Calculations on Co2NiSi6 in I4/mmm with DFT (PBEsol) yield a formation energy of -0.57 eV per atom. With DFT (PBEsol), we obtain for a (111) thin film of cobalt disilicide (thickness ~9 Å, W replacing the outermost Si atoms) a magnetic moment of 0.15 μB per atom. With DFT (PBE), we obtain for GaAl5N6 in Cm a lattice constant a of 16.33 Å, a lattice constant b of 3.143 Å, a lattice constant c of 5.061 Å and a β of the conventional cell of 90.03 °. With DFT (PBEsol), we obtain for the (11-20) surface plane of GeSi2 in P-3m1 (hydrogen-terminated film, 5.8 Å thick) an electron affinity of 3.37 eV.